Simulation summary

crystal	method	result
+1.5%-strained surface of HO–Si–Si–H dimers	VASP (PBE, half hole)	Si 2p CLS (left atom) 0.90 eV
ClSi–Si(PH2) dimer structure (ε = +1%)	Quantum ESPRESSO (PBE, equivalent core)	Si 2p CLS (left atom) 0.72 eV; Si(2p) core-electron binding energy shift at the right atom 0.17 eV
H3CO-Si-CH2-Si-NH2 dimer configuration (strain ε = +1%)	Quantum ESPRESSO (PBE, equivalent core)	Si 2p CLS (left atom) 1.16 eV; Si(2p) core-electron binding energy shift at the right atom 0.72 eV
H–Si(O)(O)–CH2–Si–H surface dimer	r2SCAN ΔSCF with a full core hole	Si 2p CLS (left atom) 2.61 eV; Si(2p) core-electron binding energy shift at the right atom 0.70 eV
CH2-bridged Si dimer with H on the left atom and F on the right at a strain of +1%	VASP (PBE, half hole)	Si 2p CLS (left atom) 0.44 eV; Si(2p) core-electron binding energy shift at the right atom 1.41 eV
HO-Si-O-Si(O)-OCH3 dimer structure at a strain of −1%	r2SCAN ΔSCF with a full core hole	Si 2p CLS (left atom) 1.66 eV; Si(2p) core-electron binding energy shift at the right atom 2.08 eV
HCC–Si(O)(O)–CH2–Si–H dimer	VASP (PBE, half hole)	Si 2p CLS (left atom) 3.27 eV; Si(2p) core-electron binding energy shift at the right atom 0.66 eV
Si–Si dimer doubly occupied by chlorine (one atom on each side)	r2SCAN ΔSCF with a full core hole	Si 2p CLS (left atom) 0.77 eV; Si(2p) core-electron binding energy shift at the right atom 0.77 eV